{"compound": "Hf2B", "space_group": "R3m", "method": "vdW-DF2", "electronic DOS in a window of about ±0.2 eV centered on the Fermi energy [states/eV per atom]": 0.637}
{"compound": "Sc3S2", "space_group": "R-3m", "method": "DFT (PBEsol)", "electronic DOS in a window of about ±0.2 eV centered on the Fermi energy [states/eV per atom]": 0.951, "Hill shear modulus [GPa]": 47.99, "Young's modulus (Voigt–Reuss–Hill average) [GPa]": 122.1, "elastic constant C11 [GPa]": 160.5, "elastic constant C12 [GPa]": 35.23, "elastic constant C13 [GPa]": 64.39}
{"compound": "MgSc2Ti", "space_group": "P4/mmm", "method": "hybrid DFT (HSE06)", "electronic DOS in a window of about ±0.2 eV centered on the Fermi energy [states/eV per atom]": 0.552, "average Fermi velocity [10⁵ m/s]": 3.124}
{"compound": "HfNbGaC", "space_group": "P-3m1", "method": "HISS", "electronic DOS in a window of about ±0.2 eV centered on the Fermi energy [states/eV per atom]": 0.231}
{"compound": "Sc3As2S", "space_group": "Immm", "system": "at 5 GPa", "method": "hybrid DFT (HSE06)", "electronic DOS in a window of about ±0.2 eV centered on the Fermi energy [states/eV per atom]": 0.216}
{"compound": "YCu2Sn", "space_group": "I4/mmm", "system": "at the lattice parameters of YRh2Sn", "method": "AM05", "electronic DOS in a window of about ±0.2 eV centered on the Fermi energy [states/eV per atom]": 0.332, "average Fermi velocity [10⁵ m/s]": 7.178}
{"compound": "Hg4SnSe3Te2", "space_group": "R3m", "method": "TPSS", "remark": "doubtful", "electronic DOS in a window of about ±0.2 eV centered on the Fermi energy [states/eV per atom]": 0.330}
{"compound": "LaTiRh2Zn", "space_group": "I-4m2", "system": "at the lattice parameters of LaTiPt2Zn", "method": "r2SCAN+rVV10", "electronic DOS in a window of about ±0.2 eV centered on the Fermi energy [states/eV per atom]": 0.662}
{"compound": "VFeRhPt", "space_group": "Pmmm", "system": "+0.5% uniaxial deformation along [001]", "method": "optB88-vdW", "remark": "doubtful", "electronic DOS in a window of about ±0.2 eV centered on the Fermi energy [states/eV per atom]": 0.563, "average Fermi velocity [10⁵ m/s]": 3.593, "spin polarisation in the vicinity of the Fermi level [%]": -69.00, "largest local spin magnetic moment μ_spin [μ_B]": 2.693}
{"compound": "WFeCoSi", "space_group": "F-43m", "system": "at the lattice parameters of NbFeCoSi", "method": "DFT (PBEsol)", "electronic DOS in a window of about ±0.2 eV centered on the Fermi energy [states/eV per atom]": 0.999, "average Fermi velocity [10⁵ m/s]": 2.378, "spin polarisation in the vicinity of the Fermi level [%]": -18.63, "largest local spin magnetic moment μ_spin [μ_B]": 1.292}
{"compound": "PdNiSb", "space_group": "F-43m", "method": "DFT (r2SCAN)", "electronic DOS in a window of about ±0.2 eV centered on the Fermi energy [states/eV per atom]": 0.615, "average Fermi velocity [10⁵ m/s]": 7.051, "Drude plasma energy ħω_p averaged over directions [eV]": 7.021, "⟨ρλ⟩ (orientational average) [10⁻¹⁶ Ω m²]": 7.332}
{"compound": "LaCuNiGe2", "space_group": "I-4m2", "system": "at the lattice parameters of LaCuAuGe2", "method": "hybrid DFT (HSE06)", "electronic DOS in a window of about ±0.2 eV centered on the Fermi energy [states/eV per atom]": 0.369}
{"compound": "MgCaPt2Al2", "space_group": "P-3m1", "method": "DFT (PBEsol)", "electronic DOS in a window of about ±0.2 eV centered on the Fermi energy [states/eV per atom]": 0.400, "Hill shear modulus [GPa]": 38.03, "Young's modulus (Voigt–Reuss–Hill average) [GPa]": 98.34, "elastic constant C11 [GPa]": 183.8, "elastic constant C12 [GPa]": 82.64, "elastic constant C13 [GPa]": 50.27}
{"compound": "Si3C", "space_group": "P-4m2", "system": "biaxially strained by +1.6% in the (001) plane", "method": "GFN1-xTB (tight binding)", "electronic DOS in a window of about ±0.2 eV centered on the Fermi energy [states/eV per atom]": 0.123, "energy relative to the unstrained structure [meV atom⁻¹]": 4.931, "direction-averaged in-plane stress σ_ip (positive for tension) [GPa]": 3.107}
{"compound": "BaSr3Co2Pd2N2", "space_group": "Fmmm", "system": "biaxially strained by +0.5% in the (010) plane", "method": "r2SCAN+SOC", "electronic DOS in a window of about ±0.2 eV centered on the Fermi energy [states/eV per atom]": 0.407, "energy relative to the unstrained structure [meV atom⁻¹]": 0.635, "direction-averaged in-plane stress σ_ip (positive for tension) [GPa]": 0.991}
{"compound": "Ir5Al3", "space_group": "Cmmm", "system": "at the lattice parameters of Pt5Al3", "method": "optB86b-vdW", "electronic DOS in a window of about ±0.2 eV centered on the Fermi energy [states/eV per atom]": 0.832}